DFT results

r2SCAN meta-GGA run on Ag₄ScY₃ (space group P4/mmm, No. 123), (110)-oriented surface, Ag4ScY3 termination above Ag4ScY3 finished: outward displacement of the outermost Y atoms relative to the slab centre = 0.07 Å, outward displacement of the outermost Sc atoms relative to the slab centre = -0.20 Å, outward displacement of the outermost Ag atoms relative to the slab centre = -0.21 Å